{"formula": "surface-hydroxylated (0001) α-Al2O3 (areal density of bridging OH = 15.3 nm⁻²)", "case": "Cl atom (in Cl3Zr; bonded to Zr; accepting an H bond from O; Cl-Zr 2.42 Å; one of 2 alike) of the adsorbed product of the step O-H* + ZrCl4 → O-ZrCl3* + HCl, adsorbed at a surface density of 0.73 × 10¹⁴ per cm²", "xc": "HSE06 ΔSCF on r2SCAN+rVV10 geometries", "remark": "its lab check passed, but had no case like this; the product may have lower forms", "Cl 2p3/2 BE (vs. E_vac of the adsorbate-free surface, one-point calibration to experiment) [eV]": 202.80}
{"formula": "Cu(111) (clean surface)", "case": "Cl atom (bonded to Ta, and to Cu of the surface; one of 4 alike) of intact adsorbed TaCl5, adsorbed at a surface density of 1.14 × 10¹⁴ per cm²", "xc": "RPBE ΔSCF on r2SCAN+rVV10 geometries", "remark": "its lab check passed, but had no case like this", "chlorine 2p3/2 electron binding energy below the Fermi level after calibration against a single experimental peak [eV]": 198.75}
{"formula": "Co(0001) (clean surface)", "case": "Cl atom (bonded to Mo, and to 2 Co of the surface) of intact adsorbed MoO2Cl2, adsorbed at a surface density of 1.19 × 10¹⁴ per cm²", "xc": "r2SCAN ΔSCF on r2SCAN+rVV10 geometries", "remark": "its lab check passed, but had no case like this; partly dissociated, with a bond stretched by over 18%; at best metastable, as a reacted form is lower", "chlorine 2p3/2 electron binding energy below the Fermi level after calibration against a single experimental peak [eV]": 198.70}
{"formula": "clean GaAs(110)", "case": "Cl atom (bonded to Ga of the surface) of reacted HCl (split into Cl (on Ga) and H (on As)), adsorbed at a surface density of 0.74 × 10¹⁴ per cm²", "xc": "PBEsol ΔSCF on r2SCAN+rVV10 geometries", "remark": "its lab check passed, but had no case like this; other products may be lower", "Cl 2p3/2 BE (vs. E_vac of the adsorbate-free surface, one-point calibration to experiment) [eV]": 202.69}